compound & space group & theory & remark & energy of mixing from Hg3BiI3 and Zn3BiI3 in the Pm structure [meV/atom] \\
\hline
Zn2HgBiI3 & Pm & TPSSh & doubtful: it includes the strain energy of another functional's geometry & -11.63 \\